Calculated properties

Formula & Symmetry & Functional & Formation enthalpy [eV/atom] \\
\hline
K3HoSi2O7 & P63/mcm, no. 193 & PBE0 & -2.82 \\